Computed values

1. monoclinic K2U2HfTe6 (C2/m): r2SCAN+rVV10 calculated bandgap energy 0.00 eV